{"formula": "O1-cobalt(IV) oxide", "sg": "P-3m1", "xc": "vdW-DF-cx", "remark": "without LO-TO splitting", "highest phonon wavenumber at q = 0 (without LO–TO splitting) [1/cm]": 567}
{"formula": "ordered PbS0.25Se0.75", "sg": "I4/mmm", "xc": "PBEsol", "remark": "doubtful: the gap is so narrow that the bands may be crossed or inverted", "computed lowest direct band-gap energy E_dir [eV]": 0.126}
{"formula": "ordered Cd0.5Zn0.5Cl2", "sg": "P2/m", "xc": "PBE+D3(BJ)", "atomic volume [Å³ per atom]": 23.2}
{"formula": "SbGaSe2Te", "sg": "C2/m", "case": "+2% isotropic strain within the (100) plane", "xc": "PBE+D3(BJ)", "average DOS within approximately ±0.2 eV of the Fermi level [states/eV per atom]": 0.286, "mean in-plane stress (negative in compression) [GPa]": 1.420}
{"formula": "Sn2BiNbO6", "sg": "Amm2", "xc": "PBEsol", "computed E_g [eV]": 2.19}
{"formula": "La2FeAlO6", "sg": "P4/mmm", "xc": "PBEsol", "remark": "doubtful: it includes the strain energy of another functional's geometry", "formation energy from the elements [eV atom⁻¹]": -2.95}
{"formula": "ScBiSe2Te", "sg": "R3m", "xc": "PBE+D3(BJ)", "bulk modulus B [GPa]": 39}
{"formula": "Li2BiNbO6", "sg": "R3", "xc": "PBE", "electron band mass [m_e]": 0.71}
{"formula": "Ti6FeTeS", "sg": "P-6", "xc": "PET-OMat-S (machine-learned potential)", "bulk modulus B [GPa]": 128}
{"formula": "trigermanium tetranitride", "sg": "I-43d", "case": "at 4 GPa", "xc": "PBEsol", "computed lowest direct band-gap energy E_dir [eV]": 2.129}
{"formula": "Sc2InAl2N5", "sg": "Immm", "case": "+1.5% uniaxial strain along [100]", "xc": "r2SCAN", "length of lattice vector a [Å]": 3.140, "lattice constant b [Å]": 4.412, "lattice constant c [Å]": 15.40, "density ρ [g cm⁻³]": 5.116, "average nearest-neighbor distance ⟨d_NN⟩ [Å]": 2.135, "shortest Sc nearest-neighbour distance [Å]": 2.144}
{"formula": "15R-zinc monosulfide", "case": "at 6 GPa", "xc": "PBEsol", "volume change [%]": -6.387}